Ba2CdO3 (space group Pnma, no. 62) was studied in BLYP, where its mean electron effective mass equals 0.36 electron masses.

Within DD-r2SCANH, Mg6GeO8 (space group Fm-3m) (+1.6% biaxial strain in the (001) plane, other dimensions held) is found to have a theoretical smallest direct gap of 7.741 eV.